Q: What does r²SCAN give for MgPtSi (space group Pnma)?
A: The ΔH$_{f}$ is -0.77 eV per atom.

Q: What does r²SCAN give for Ba$_{3}$YRuO$_{6}$ (space group No. 167)?
A: The net magnetic moment μ is 0.09 μB/atom.

Q: What does HSE06 with spin-orbit coupling where it matters, over all directions give for MgIn$_{2}$S$_{4}$ (magnesium indium sulfide) (space group No. 166)?
A: The electron effective mass m* is 0.35 mₑ.

Task: estimate the HSE06 result for TlScSe$_{2}$ (space group No. 166).
Answer: calculated min. direct gap 1.94 eV and calculated band-gap energy (incl. SOC) 0.88 eV

Task: estimate the DD-r2SCANH with spin-orbit coupling result for Cs$_{2}$HgCl$_{4}$ (cesium tetrachloromercurate) (space group No. 18).
Answer: calculated band-gap energy 6.07 eV

Q: What does r²SCAN give for Y$_{3}$InAs$_{4}$ (space group No. 221)?
A: The cell volume per atom is 24.6 Å^3/atom.

Task: estimate the r2SCAN+rVV10 result for CsCdP (space group No. 142).
Answer: net magnetic moment μ 0.00 μB/atom

Task: estimate the a fit to the RPA's screening (on r2SCAN's bands) result for Ca2PbS3 (space group P-3m1).
Answer: inverse screening length μ 1.24 Å⁻¹

Task: estimate the r²SCAN result for SiO$_{2}$ (silica) (space group No. 19).
Answer: ΔH$_{f}$ -3.01 eV per atom
Experimentally, SiO2 (cristobalite) has a formation enthalpy of -909.5 kJ/mol (298 K).

Q: What does Ziman's formula (on r2SCAN's electron-phonon coupling, with PBEsol's spin-orbit correction) give for In3Te (space group R-3m) (spin-orbit: if heavy)?
A: The d ln ρ$_{e}$-ph/dT at T = 300 K (r2SCAN, SOC-corrected where applicable) is 0.339 % per K.

Task: estimate the r²SCAN result for ordered Sc$_{3}$Ru$_{4}$In$_{0.8}$Ga$_{0.2}$ (space group No. 87).
Answer: ΔH$_{f}$ -0.47 eV per atom

Task: estimate the r2SCAN+rVV10 result for CdSiAs$_{2}$ (cadmium silicon arsenide) (space group No. 112).
Answer: ΔH$_{f}$ -0.13 eV per atom
When CdSiAs2 (I-42d) is measured, the formation enthalpy is -74.5 kJ/mol.

Q: What does r2SCAN+rVV10 give for BeCl$_{2}$ (beryllium chloride) (space group No. 137)?
A: The ΔH$_{f}$ is -1.69 eV per atom.
When BeCl2 (phase not stated) is measured, the formation enthalpy is -493.85 kJ/mol (298 K, direct combination reaction calorimetry).

Q: What does r²SCAN give for Cs$_{3}$Al$_{3}$OSe$_{4}$S (space group No. 14)?
A: The shear elastic modulus is 7 GPa and the modulus of elasticity in tension is 20 GPa.

Q: What does r2SCAN+rVV10 give for LiSnBi$_{3}$ (space group No. 166)?
A: The net magnetic moment μ is 0.00 μB/atom.

Task: estimate the r2SCAN+rVV10 result for LiAlSiS$_{4}$ (space group No. 112).
Answer: shear elastic modulus 6 GPa and modulus of elasticity in tension 16 GPa